Simulation summary

Formula  Case  Theory  Remark  Result
low-density a-InGaZnO4 model with ρ = 5.53 g·cm⁻³  O atom (bonded to 1 In and 3 Zn; 2.30 Å from the defect) at an O vacancy (charge 0; the missing O was bonded to 1 In, 1 Ga and 2 Zn; nearest metals In at 1.9 Å, Zn at 2.0 Å, Zn at 2.2 Å, Ga at 2.3 Å and Zn at 3.6 Å)  LAK on r²SCAN geometries  such values missed their lab check; a learned potential made the glass  quadrupole coupling C_Q of ¹⁷O -0.96 MHz
amorphous In-Ga-Zn oxide (In:Ga:Zn = 1:1:2)  O atom (bonded to 1 In, 1 Ga and 2 Zn; 2.93 Å from the defect) at an O vacancy holding one H (charge +1; as H on metal; the missing O was bonded to 1 Ga and 2 Zn; nearest metals Ga at 1.8 Å, Zn at 2.0 Å, Zn at 2.5 Å, Zn at 3.5 Å and Zn at 3.7 Å)  LAK on r²SCAN geometries  such values missed their lab check; a learned potential made the glass  quadrupole coupling C_Q of ¹⁷O 2.27 MHz
amorphous Ga2O3  O atom (bonded to 3 Ga at 1.82 to 1.98 Å), defect-free, quenched sample 3  HSE06 on r²SCAN geometries  such values missed their lab check; a learned potential made the glass  quadrupole coupling C_Q of ¹⁷O 5.26 MHz
amorphous indium gallium zinc oxide with an atomic ratio of In:Ga:Zn = 4:2:3  O atom (neighbours Zn at 1.93 Å (which has 4 O), Zn at 2.06 Å (4 O), Zn at 2.07 Å (4 O), In at 2.18 Å (5 O); 2.58 Å from the defect) at an O vacancy (charge +2; the missing O was bonded to 2 In and 2 Zn; nearest metals In at 2.2 Å, Zn at 2.3 Å, Zn at 2.4 Å, In at 2.5 Å and In at 3.4 Å)  r2SCAN meta-GGA  such values missed their lab check; a learned potential made the glass  quadrupole coupling C_Q of ¹⁷O 3.03 MHz; field-gradient asymmetry η 0.40
amorphous In-Ga-Zn oxide (In:Ga:Zn = 3:1:2)  O atom (bonded to 2 Ga and 2 Zn; 3.14 Å from the defect) at an O vacancy holding two H (charge +2; as one H on metal and a hydroxyl; the missing O was bonded to 2 In and 1 Ga; nearest metals In at 2.1 Å, In at 2.4 Å, Ga at 2.4 Å, Ga at 3.2 Å and Zn at 3.5 Å)  HSE06 on r²SCAN geometries  such values missed their lab check; a learned potential made the glass  quadrupole coupling C_Q of ¹⁷O -3.18 MHz
amorphous indium gallium zinc oxide with an atomic ratio of In:Ga:Zn = 2:1:1  O atom (bonded to 1 In and 2 Zn; to 1 In and 3 Zn without the defect; 3.56 Å from the defect) at an O vacancy (charge +2; the missing O was bonded to 2 In and 1 Ga; nearest metals In at 2.2 Å, Ga at 2.9 Å, Zn at 3.2 Å, In at 3.4 Å and Ga at 3.8 Å)  r2SCAN meta-GGA  such values missed their lab check; a learned potential made the glass  quadrupole coupling C_Q of ¹⁷O -3.63 MHz; field-gradient asymmetry η 0.86
amorphous In-Ga-Zn oxide (In:Ga:Zn = 1:3:2)  O atom (bonded to 1 In, 1 Ga and 1 Zn at 1.85 to 2.11 Å), defect-free, quenched sample 2  r²SCAN with semicore states  such values missed their lab check; a learned potential made the glass  quadrupole coupling C_Q of ¹⁷O 4.90 MHz
amorphous indium gallium zinc oxide with an atomic ratio of In:Ga:Zn = 2:1:2  O atom (bonded to 3 In and 1 Zn at 2.07 to 2.18 Å), undefected host, quenched structure no. 4  HSE06 on r²SCAN geometries  such values missed their lab check; a learned potential made the glass  quadrupole coupling C_Q of ¹⁷O 1.83 MHz